Within r²SCAN, crystalline HfAlC2 in contact with ZrO2, interfacial oxygen 7 nm⁻² (remark: a learned potential made the glass) is found to have a Φ_m of the separated electrode of 5.747 eV.

Within r²SCAN with hybrid band edges, amorphous Sc0.5Ti0.5O1.07N0.46 on In2AsP (remark: a learned potential made the glass; this method failed its lab check) is found to have a conduction band offset (CBO, barrier for electrons) of 1.579 eV and a valence band offset (VBO, barrier for holes) of 1.369 eV.

the Bi(01-12)/ZnSiN2(010) interface was studied in r²SCAN+rVV10, where its shortest interatomic distance across the interface equals 2.38 Å and its potential step due to the interface dipole equals -0.82 eV.

Within r²SCAN+rVV10, F-43m GaSb(110) on P-4m2 CdZnTe2(100) [zincblende (110)], fit 2 is found to have an interfacial work of separation of 1.00 J m⁻², a shortest interatomic distance across the interface of 2.62 Å and an interface dipole barrier of -0.02 eV.

P-4m2 InGaSb2(112) [zincblende (110)] on I-42d AgGaTe2(110), fit 2 was studied in r²SCAN+rVV10, where its interfacial work of separation equals 0.94 J m⁻², its shortest interatomic distance across the interface equals 2.64 Å and its interface dipole barrier equals -0.18 eV.

the junction between BaZr0.25Hf0.75O3 and PbZrO3, (001) orientation, at the in-plane lattice constant of PbZrO3 was studied in a dielectric-dependent hybrid with spin–orbit coupling, where its valence band lineup (BaZr0.25Hf0.75O3 measured from PbZrO3) equals -1.019 eV, its theoretical band gap of BaZr0.25Hf0.75O3 equals 5.565 eV and its theoretical band gap of PbZrO3 equals 3.495 eV.

Pm-3m CuAu3(111) on Fd-3m Si(111) was studied in r²SCAN+rVV10 with HSE06 band edges (remark: this method failed a lab check: a barrier's change between two metals on one substrate), where its n-type barrier height equals 0.74 eV and its p-type barrier height equals 0.38 eV.

Within r²SCAN+rVV10, a film of AgAlS2(103) on CuGaSe2(103) (remark: not checked against measurements) is found to have a valence band lineup (AgAlS2 measured from CuGaSe2) of -1.30 eV and a conduction band lineup (AgAlS2 measured from CuGaSe2) of 0.65 eV.

Within a dielectric-dependent hybrid with spin–orbit coupling, the junction between β-Al0.5In0.25Ga1.25O3 and β-Al0.5Ga1.5O3, (−201) orientation, at the in-plane lattice constant of β-Al0.5Ga1.5O3 (remark: this method failed a lab check: barrier for holes) is found to have a valence band lineup (β-Al0.5In0.25Ga1.25O3 measured from β-Al0.5Ga1.5O3) of 0.233 eV.

the interface between Ga0.8Mg0.2O1.4 and Si was studied in dielectric-dependent PBE0 (remark: a learned potential made the glass; this method failed its lab check), where its theoretical insulator band gap equals 4.903 eV.

Within r²SCAN+rVV10, the Y2Si2O7(110)–Ni(111) interface is found to have an interfacial distance of 2.07 Å.

the YGa2(10-11)/Y3Ge4(001) interface was studied in r²SCAN+rVV10, where its interfacial work of separation equals 2.46 J m⁻², its shortest interatomic distance across the interface equals 2.48 Å and its contact potential across the interface equals 1.19 eV.

Within r²SCAN+rVV10 with HSE06 band edges, R-3c AlF3(0001) on C2/c Y2SiO5(11-1) is found to have a valence band lineup (AlF3 measured from Y2SiO5) of -4.49 eV and a conduction band lineup (AlF3 measured from Y2SiO5) of -0.30 eV.

Within r²SCAN+rVV10, the Si2N2O(100)/TiAl(101) interface (remark: this method missed its lab check) is found to have a film-normal component of the film material's bulk static dielectric tensor of 5.38 and a bulk electronic dielectric constant of the film material normal to the interface of 3.03.

the BaSO4(001)–CuAu(101) interface was studied in r²SCAN+rVV10 with HSE06 band edges, where its n-type barrier height equals 4.65 eV.

the SrMoO4(001)/t-ZrO2(100) interface was studied in r²SCAN+rVV10, where its interfacial work of separation equals 0.94 J m⁻², its shortest interatomic distance across the interface equals 2.34 Å and its potential step due to the interface dipole equals -0.05 eV.

Within HSE, a film of AlAs(110) on AlGaAs2(100) [zincblende (110)] (remark: not checked against measurements) is found to have a valence band lineup (AlAs measured from AlGaAs2) of -0.26 eV and a conduction band lineup (AlAs measured from AlGaAs2) of -0.04 eV.

a Cr3Ge/InP(100) Schottky junction was studied in r²SCAN with HSE06 band edges (remark: this method failed its lab check), where its n-type barrier height equals 0.49 eV and its p-type barrier height equals 0.84 eV.

Within r²SCAN with HSE06 band edges, a TaGe2/ZnSe(001) Schottky junction (remark: this method failed a lab check: a barrier's change between two contacts on one III–V crystal; this method failed a lab check: a barrier's change between two nitrides or other such compounds on Si or Ge) is found to have an n-type barrier height of 1.29 eV and a p-type barrier height of 1.00 eV.

Within r²SCAN+rVV10 with HSE06 band edges, P6/mmm BaAg5(11-21) on P-1 HfZrO4(001) [baddeleyite (001)] (remark: this method failed a lab check: a barrier's change between two metals on one substrate) is found to have an n-type barrier height of 1.11 eV and a p-type barrier height of 4.26 eV.

Within r²SCAN+rVV10 with HSE06 band edges, Ag2F(01-11) deposited on ZnSe2(110) (remark: this method failed a lab check: a barrier's change between two metals on one substrate) is found to have an n-type barrier height of 1.02 eV and a p-type barrier height of 0.64 eV.

Within r²SCAN+rVV10 with HSE06 band edges, a film of ScAuSn(100) on SnF4(001) is found to have a valence band lineup (ScAuSn measured from SnF4) of 5.48 eV and a conduction band lineup (ScAuSn measured from SnF4) of 0.09 eV.

Within r²SCAN+rVV10 with HSE06 band edges, the K-ended KMgF3(001)–Cr(110) interface is found to have an n-type barrier height of 4.09 eV.

NiAl(110) on ZrO2(111) (baddeleyite structure) was studied in r²SCAN+rVV10 with HSE06 band edges, where its n-type barrier height equals 1.22 eV.